DFT results

Calculations on Al(CH3)2ClI* → Al(CH3)ClI* + CH3* on Al-terminated Al3Ta(110) with rev-vdW-DF2 (remark: this method puts whole depositions too far uphill) yield a reaction energy (each species adsorbed separately) of -0.42 eV.
Calculations on the first transition state in the aqueous cleavage of the Si-H bond of Si(SiH3)2(OH)-H (a cluster model of silicon) by F⁻ (3 further explicit waters, etchant at 1 mol/L, associative path; at this point: Si-F forms) with ωB97M-V/SMD//B3LYP-D4 yield a Si-H Wiberg bond order (bond to the leaving group) of 0.83, an intrinsic atomic orbital charge on the central Si of 0.75 e, an intrinsic atomic orbital charge on the leaving H of -0.24 e and a Si-F Wiberg bond order (forming bond) of 0.19.
Calculations on C on O's site next to S on O's site in alpha-quartz SiO2 (space group P3221) (charge +1, C1 symmetry, atom: the defect's C, with 1 S and 2 Si as neighbours) with DFT-r2SCAN yield an on-site force constant (stiffest axis, with all other atoms held) of 35.8 eV/Å², an on-site force constant (middle axis, with all other atoms held) of 23.5 eV/Å² and an on-site force constant (softest axis, with all other atoms held) of 6.95 eV/Å².
With ωB97X-D3(BJ), we obtain for gaseous TiCl(NMe2)2⁻ (triplet, anion of: chlorobis(dimethylamido)titanium) (remark: a ground state's spin is unsure) a zero-point energy of 4.399 eV.
Calculations on Si interstitial in a-Ti38B25N37 (largest interstitial voids as initial sites, relaxed, arithmetic mean over sites) with DFT-r2SCAN (remark: a learned potential made the glass) yield a Bader charge of Si (at the easiest hop's saddle) of 1.18 e, a Bader volume of Si (at the easiest hop's saddle) of 11.6 Å³, a magnetic moment of Si (at the easiest hop's saddle) of 0.0 μB and a distance from Si to its nearest atom (at the easiest hop's saddle) of 1.73 Å.
With ωB97M-V//ωB97X-D3(BJ), we obtain for gaseous Co(NH2NH)Cl an energy of the doublet relative to the quartet of 39.9 kJ/mol.
With ωB97X-D3(BJ), we obtain for gaseous P(NH2)⁻ (doublet, anion of: amidophosphorus) a Hirshfeld charge on the P atom of -0.78 e, a Hirshfeld charge on the amido ligand of -0.22 e, a Hirshfeld spin population on the P atom of 0.85 and a Hirshfeld spin population on the amido ligand of 0.15.
With r2SCAN+rVV10, we obtain for polar orthorhombic (Pca2_1) HfO2, Y on 3.12% of cation sites, Sc on 3.12% of cation sites, compensating O vacancies on 1.56% of O sites (unstressed, one Hf30YScO63 SQS, uniform polarization inversion, polar → tetragonal → reversed polar) a mean travel of the anions relative to the cations of 0.542 Å and an effective charge of an anion over its travel of -1.94 e.
With HSE06 on r2SCAN geometries (VASP), we obtain for Si on As's site at the coherent twin boundary on (111) in BAs (space group F-43m, no. 216) (twinned by rotation, not reflection, net charge -1) (remark: not checked against measurements; uncertain by about 0.005 eV from the potential step across the fault) a segregation energy (on the site nearest the fault plane, negative if bound, from the side of the polar fault on which the guest's energy is lower) of 0.006 eV and a segregation energy (on the lowest site near the fault, negative if bound, from the side of the polar fault on which the guest's energy is lower) of -0.008 eV.
Calculations on an O atom (neighbours Ga at 1.96 Å (which has 5 O), Zn at 2.09 Å (6 O), In at 2.19 Å (6 O), In at 2.23 Å (6 O)) in non-crystalline InGaZnO4 formed by cooling at 270 kelvin per picosecond (sample 7, generated by quenching, no defect introduced) with r2SCAN ΔSCF (remark: not checked against measurements; a learned potential made the glass) yield a core-level O 1s binding-energy shift (relative to its element's mean in the defect-free film) of -0.46 eV.
With r2SCAN + Boltzmann transport with a constant mean free path, we obtain for La3TlC (space group Pm-3m, no. 221) (after r2SCAN structural relaxation) (remark: this method missed its lab check; the bands' parts of the mean Hall coefficient nearly cancel, so unequal scattering could change even its sign) an ordinary weak-field Hall coefficient at 295 K (negative if electron-like) of 6.89 ×10⁻¹⁰ m³/C.
Calculations on AlMe2Cl adsorbed on fluorinated monoclinic ZrO2(-111), with 18.0 F per nm² (coverage 0.75 per nm², intact) with r2SCAN+rVV10 (remark: not checked against measurements; counts from the monomer, though the vapour can be largely dimers; the surface is metastable, as it has a lower form; at best metastable, as a reacted form is lower in r2SCAN+rVV10; a bond of the surface opens) yield an adsorption energy (negative if bound) of -1.45 eV.
With rev-vdW-DF2//r2SCAN+rVV10, we obtain for the reaction Mg* + NH3(g) → Mg(NH3)* at a top Mg atom (originally bonded to 5 Cl) on MgCl2 surface with (10-14) orientation (cell area 1.56 nm²) (remark: not checked against measurements) a reaction energy of the ligand's uptake of -1.05 eV.
Calculations on the reaction Ru(tmm)(CO)3 → Ru(tmm)(CO)2* + CO (Ru(tmm)(CO)3 = tricarbonyl(trimethylenemethane)ruthenium) on amorphous HfO2 surface with an OH density of 6.7 nm⁻² (lateral cell area 1.19 nm², under 10 Pa of gas) with transition-state theory on r2SCAN+rVV10 (remark: this method missed its lab check on sticking probabilities; one patch of a glass that a learned potential made; with estimated vibrations) yield a log10 of the net rate per site in s⁻¹, ignoring competing reactions (150 °C) of -9.6, a log10 of the net rate per site in s⁻¹, ignoring competing reactions (250 °C) of -7.9, a log10 of the net rate per site in s⁻¹, ignoring competing reactions (350 °C) of -6.7 and a log10 of the net rate per site in s⁻¹, ignoring competing reactions (450 °C) of -5.8.
Calculations on the gas-phase reaction [ScBr3]2 → 2 ScBr3 with a collision-limit estimate on CCSD(T)//PBE0-D3(BJ) (remark: not checked against measurements) yield a log10 of an upper bound on the high-pressure rate constant in s⁻¹ (200 °C) of -4.2, a log10 of an upper bound on the high-pressure rate constant in s⁻¹ (300 °C) of -0.2 and a log10 of an upper bound on the high-pressure rate constant in s⁻¹ (400 °C) of 2.7.
With DLPNO-CCSD(T)/CBS//B3LYP-D4 plus ωB97M-V/SMD solvation, we obtain for the aqueous-phase reaction between H2O and SiH(SiH3)(OSiH3)2 forming SiH(OH)(OSiH3)2 and SiH4 (un-ionized molecules at 1 M in pure water, without explicit solvation) (remark: checked against only a few measurements) a Gibbs energy of reaction at 25 °C of -127.8 kJ/mol.